Within r²SCAN+D3(BJ), a Sb-on-P substitution (site 3 of 4) in AlB3P4 (No. 160) (1 in 16) (remark: doubtful: it includes the strain energy of another functional's geometry) is found to have a substitution energy E_sub of 2.49 eV.